Calculated properties

| Crystal | System | Functional | Remark | Polarization reversal barrier [meV per 10-atom cell] |
|---|---|---|---|---|
| one-layer CuYP₂S₆ sheet adopting the CuInP₂S₆ structure | uniform P reversal, clamped lattice | HSE06 on r2SCAN+rVV10 geometries | not checked against measurements; not at this method's own saddle | 145.72 |